DFT results

Bi1 Cl4 Cu2 S2 Sb1 [Amm2, #38] by r²SCAN+D3(BJ) -> volume 21.3 Å³/atom